{"compound": "tetragonal Sr2CoVO6", "space_group": "P4/mmm, No. 123", "system": "at 4 GPa", "method": "PBE", "density of states within about 0.2 eV of the Fermi level [states/eV per atom]": 0.406, "spin polarisation near the Fermi level [%]": -58.61}
{"compound": "cubic Zr3Ag", "space_group": "Pm-3m, No. 221", "system": "-1% biaxial strain in the (001) plane", "method": "PBEsol", "density of states within about 0.2 eV of the Fermi level [states/eV per atom]": 1.291, "mean Fermi velocity [10⁵ m/s]": 2.883, "energy relative to the unstrained cell [meV/atom]": 1.465, "mean in-plane stress, positive in tension [GPa]": -1.089}
{"compound": "hexagonal MoSiC2", "space_group": "P63mc, No. 186", "method": "LDA", "density of states within about 0.2 eV of the Fermi level [states/eV per atom]": 0.352}
{"compound": "orthorhombic GaTaSe4", "space_group": "Cmmm, No. 65", "system": "on the lattice of CrTaSe4", "method": "r2SCAN+rVV10", "density of states within about 0.2 eV of the Fermi level [states/eV per atom]": 0.188}
{"compound": "tetragonal Cu2GePBi", "space_group": "P4mm, No. 99", "method": "WC", "density of states within about 0.2 eV of the Fermi level [states/eV per atom]": 0.338}
{"compound": "orthorhombic Cu2MnSn", "space_group": "Cmcm, No. 63", "system": "-1.5% biaxial strain in the (100) plane", "method": "PBEsol", "density of states within about 0.2 eV of the Fermi level [states/eV per atom]": 0.503, "spin polarisation near the Fermi level [%]": -19.87, "largest spin moment on one atom [μB]": 3.123, "energy relative to the unstrained cell [meV/atom]": 4.364, "mean in-plane stress, positive in tension [GPa]": -2.989, "expt.": "unstrained Cu2MnSn (Heusler, Fm-3m): ordered moment = 4.1 μB (for Mn)"}
{"compound": "orthorhombic PtPdSi2", "space_group": "Pmn21, No. 31", "system": "+2.4% uniaxial strain along [100], other dimensions held", "method": "PBE", "density of states within about 0.2 eV of the Fermi level [states/eV per atom]": 0.249, "energy relative to the unstrained cell [meV/atom]": 5.642, "uniaxial stress, positive in tension [GPa]": 4.804}
{"compound": "tetragonal Sc2V2PdCu", "space_group": "P4/mmm, No. 123", "method": "WC", "density of states within about 0.2 eV of the Fermi level [states/eV per atom]": 0.844}
{"compound": "cubic perovskite lanthanum iron oxide", "method": "AM05", "density of states within about 0.2 eV of the Fermi level [states/eV per atom]": 0.477, "spin polarisation near the Fermi level [%]": -63.06, "largest spin moment on one atom [μB]": 2.435, "expt.": "LaFeO3 (Pnma): ordered moment = 4.6 μB (for Fe)"}
{"compound": "orthorhombic TiMo2", "space_group": "Fmmm, No. 69", "system": "+2% uniaxial strain along [010]", "method": "PW91", "density of states within about 0.2 eV of the Fermi level [states/eV per atom]": 1.071, "mean Fermi velocity [10⁵ m/s]": 4.481}
{"compound": "TiSnS2Se2", "system": "sheet, on the lattice of HfSnS2Se2", "method": "BLYP", "density of states within about 0.2 eV of the Fermi level [states/eV per atom]": 0.224}
{"compound": "ZrTaCSi", "space_group": "R3m", "system": "on the lattice of TiTaCSi", "method": "WC", "density of states within about 0.2 eV of the Fermi level [states/eV per atom]": 0.534, "mean Fermi velocity [10⁵ m/s]": 4.884}
{"compound": "orthorhombic TiTaO4", "space_group": "Cmmm, No. 65", "method": "PBEsol", "density of states within about 0.2 eV of the Fermi level [states/eV per atom]": 0.509, "spin polarisation near the Fermi level [%]": 59.15, "largest spin moment on one atom [μB]": 0.611}
{"compound": "cubic CoRhPdSn", "space_group": "F-43m, No. 216", "system": "at 15 GPa", "method": "PBEsol", "density of states within about 0.2 eV of the Fermi level [states/eV per atom]": 1.280, "mean Fermi velocity [10⁵ m/s]": 2.057, "spin polarisation near the Fermi level [%]": -62.34, "largest spin moment on one atom [μB]": 1.559}
{"compound": "rhombohedral PtAgCu3", "space_group": "R3m, No. 160", "method": "r2SCAN+rVV10", "density of states within about 0.2 eV of the Fermi level [states/eV per atom]": 0.317}
{"compound": "tetragonal ordered Hf0.4Zr0.6N", "space_group": "I4/mmm, No. 139", "system": "on the lattice of Hf2Ti3N5", "method": "PBE", "remark": "doubtful", "density of states within about 0.2 eV of the Fermi level [states/eV per atom]": 0.279}